DFT results

## ZrHfO4 (Pc), pair made of a tantalum dopant on a hafnium site and an yttrium dopant on a hafnium site, polar orthorhombic, layer-by-layer Hf/Zr ordering on (001), defect charge 0
r²SCAN results
remark: such values missed their lab check
initial-state O 1s binding-energy shift from the perfect crystal (one atom 0.9 Å from the defect's centre): 0.47 eV
initial-state O 1s binding-energy shift from the perfect crystal (one atom 2.1 Å from the defect's centre): -0.22 eV
initial-state O 1s binding-energy shift from the perfect crystal (one atom 2.4 Å from the defect's centre): -0.31 eV
initial-state O 1s binding-energy shift from the perfect crystal (one atom 2.5 Å from the defect's centre): 0.29 eV
initial-state O 1s binding-energy shift from the perfect crystal (one atom 2.6 Å from the defect's centre, the lower in value of 2 sorts there): 0.09 eV
initial-state O 1s binding-energy shift from the perfect crystal (one atom 2.6 Å from the defect's centre, the higher in value of 2 sorts there): 0.33 eV